DFT results

- GaB12C2 [R-3m], +1.2% uniaxial strain along [0001]: PBEsol average volume per atom 7.9 A^3/atom
- TiSnPb$_2$O$_6$ [P4mm, No. 99]: RPBE (remark: doubtful: it includes the strain energy of another functional's geometry) relative total energy (Pmm2 phase taken as zero) -9.62 meV per atom
- KCdSb [P4/nmm], -2% biaxial strain in the (001) plane: LDA (remark: without LO-TO splitting) ω$_{max}$(Γ) 161 cm-1
- ZrWS$_3$Se [P3m1, No. 156]: optB88-vdW (remark: doubtful) density of states within about 0.2 eV of the Fermi energy 0.209 states/eV per atom
- MoWO$_6$, sheet: PBEsol m$_e$* 0.52 m_e
- Zn$_5$Mg$_3$O$_8$ [Pm, No. 6], Pm ordering, 46% unlike pairs: PBEsol formation energy per atom -1.95 eV per atom
- In$_3$SrNaP$_4$ [P$\bar{4}$3m, No. 215]: GW (G0W0@PBE) theoretical VBM–CBM gap 0.74 eV
- Fe3CoTe4 [P-4m2], -3% biaxial strain in the (001) plane: PBE net spin moment 0.77 Bohr magnetons per atom
- Ru$_2$B$_3$ [P6$_3$/mmc, No. 194], -0.5% isotropic strain within the (0001) plane: PBEsol wavenumber of the lowest-lying optical phonon at the Brillouin zone centre (negative if imaginary) 124.9 cm-1
- AlB2N2P [Amm2]: r²SCAN+rVV10 m$_e$* 0.39 m_e
- Sc2InN3 [Immm], +1.2% biaxial strain in the (001) plane: PBEsol average volume per atom 11.9 A^3/atom
- Co$_2$CTe [Pmn2$_1$, No. 31]: RPBE density of states within about 0.2 eV of the Fermi energy 0.658 states/eV per atom